First-principles data

1. one adsorbed Mn atom on a (111)-oriented Ag substrate compressed by 3% along both in-plane directions: r2SCAN+rVV10 minimum adatom–Ag distance at the TS of the lowest-barrier hop 2.61 Å, adatom z coordinate at the saddle point of the easiest hop, with the clean surface's topmost atom at z = 0 2.09 Å, Bader charge at the transition state of the lowest-barrier hop 0.56 e, magnitude of the adatom's Hirshfeld spin moment at the transition state of the lowest-barrier hop 5.08 μB